DFT results

EV93 gives Cs2Sn2Br2Cl3I (No. 38) a harmonic mean of the directional hole effective masses of 0.194 m0.